With GGA-PBEsol, we obtain for BiSb$_3$Se$_2$Te$_4$ in Cm a compression modulus of 34 GPa.